Computed values

epsilon-Cu3Sn (space group Pmmn), dilute limit of S doping / DFT (r2SCAN) (remark: it replaces Sn; with a chemical potential of 0.0 eV for the replaced atom) / heat of solution with respect to the pure elemental solute: 0.67 eV
YCuIn (space group P-62m), (10-10) facet, terminated by half a layer of YCuIn, with In beneath / DFT (r2SCAN) / outward displacement of the outermost In atoms relative to the slab centre: 0.09 Å / outward displacement of the outermost Cu atoms relative to the slab centre: -0.24 Å / outward displacement of the outermost Y atoms relative to the slab centre: -0.24 Å
NaCa2IO6 (space group P2_1/c), Li replacing Ca, in equilibrium with the phases into which the crystal would decompose / r2SCAN with HSE06 band edges (remark: further charges may be stable) / formation energy with the Fermi level at midgap: 1.13 eV
BaPtTaO6 (space group P312), (11-22) facet, O-terminated, with 2 O beneath / DFT (r2SCAN) / surface energy per unit area: 0.74 J/m^2
EuMoO4F (space group P2_1/c), (010) facet, O-terminated, with O beneath, from the bulk band edges / hybrid DFT (HSE06) / E_vac − E_CBM: 6.30 eV
Cd2SeS (space group P-4m2), Se on Cd's site / r2SCAN+rVV10 with HSE06 band edges (remark: further charges may be stable) / no-phonon line energy for electron trapping by the defect in charge state +1: 1.25 eV / reorganization energy for electron capture by the q = +1 defect: 0.57 eV / mean energy of the phonons coupled to electron capture by a center of charge +1: 20 meV / lower limit on the Huang–Rhys factor for electron capture by a center of charge +1: 28.2 / classical nonradiative multiphonon (NMP) barrier for electron capture in charge state +1: 0.20 eV / vertical emission energy for radiative electron capture by the +1 state: 0.68 eV
CaBi2Se4 (space group R-3m) / hybrid DFT (HSE06) / calculated Eg (monolayer): 1.90 eV
BaZn3Sn4O12 (space group Im-3), Cr on Sn's site / r2SCAN with HSE06 band edges / number of unpaired electrons in the +2 charge state: 0.00 / number of unpaired electrons in the +1 charge state: 1 / number of unpaired electrons in the 0 charge state: 2 / number of unpaired electrons in the -1 charge state: 3
PdAuF5 (space group P-1), (010) facet, terminated by half a layer of Au, with F beneath / DFT (r2SCAN) / surface energy per unit area: 0.35 J/m^2
Na3SbO4 (space group P2/c), (010) facet, Na-terminated, with Na and 2 O beneath, from the bulk band edges / hybrid DFT (HSE06) / ionization energy: 5.79 eV
ZnAl2GeN4 (space group I-42m) / DFT (r2SCAN) / volume per atom: 10.8 Å³ per atom
NaI, neutral missing I atom, rock-salt, neutral, unpaired electrons: 1 / hybrid DFT (HSE06) (remark: this method missed its lab check) / E_form vs. ½ I2(g): 3.74 eV